First-principles data

- monoclinic ZrO2 (space group P2_1/c), H interstitial neighboring Cl incorporated on the O sublattice, charge 0, on the O site with 3 Zr at 2.05 to 2.16 Å, atom: Zr with 6 O at 2.05 to 2.35 Å, 1 H at 2.14 Å and 1 Cl at 2.77 Å, 2.1 Å from the defect: DFT (r2SCAN) ground-state q_Bader(Zr) 2.61 e, change in Zr Bader charge relative to the perfect crystal -0.05 e